{"compound": "isolated slab with 6 metal-atom layers built from bulk ferroelectric Pca21 ZrO2 in the (001) orientation", "system": "[001] polar axis, two-sided H2O adsorption, 1 per side per 27 Å² cell, sides defined by the as-cut polarization", "method": "r²SCAN+rVV10", "remark": "not checked against measurements; the film left that phase as it relaxed, and what it became depends on the search; sensitive to the arrangement of H", "vacuum level offset ΔE_vac (positive polar face minus negative polar face) [eV]": -0.10}
{"compound": "isolated slab with 4 metal-atom layers built from bulk ferroelectric Pca21 HfO2 in the (101) orientation", "system": "c-axis polarization, per 36 Å² cell: 1 extra OH⁻ on the positive side, 1 extra H⁺ on the negative side", "method": "r²SCAN on r²SCAN+rVV10 geometries", "remark": "not checked against measurements; sensitive to the arrangement of H", "vacuum level offset ΔE_vac (positive polar face minus negative polar face) [eV]": -0.13}